Simulation summary

compound  space group  functional  band gap of the bands used, in HSE06 with spin-orbit coupling [eV]
Mg2P2Sr  P-3m1  r2SCAN's bands fitted to HSE06's (with spin-orbit coupling)  2.09